DFT results

HSE06@PBE gives a (110)-oriented surface of HfSiO4 (space group I41/amd) (4.7 Å film) an IP of 9.12 eV. WC predicts that an isolated sheet of CdI2-type PtO2 (1 layer) has an IP of 7.20 eV.